We ran LDA on perovskite-type SrHfO<sub>3</sub> with 2 Nd and 1 vacancy, both on the Sr sublattice, per 8 formula units (lowest-energy configuration found, zero stress, space group Pm, pseudocubic axes with a ≤ b ≤ c) (remark: not checked against measurements; includes local shifts around the defects) and found that its average polar displacement of Hf along a is 0.026 Å, its mean Hf polar displacement along the b axis is 0.000 Å, its mean Hf polar displacement along the c axis is 0.028 Å and its formal-charge ionic polarization is 9.6 μC/cm².